Computed values

We ran r²SCAN on Co4Rh5 in I4/mmm and found that its Co 3d orbital occupancy per atom is 7.6, its centre of gravity of the occupied Co 3d states with respect to the Fermi energy is -2.91 eV, its Rh 4d orbital occupancy per atom is 8.3 and its centre of gravity of the occupied Rh 4d states with respect to the Fermi energy is -3.00 eV.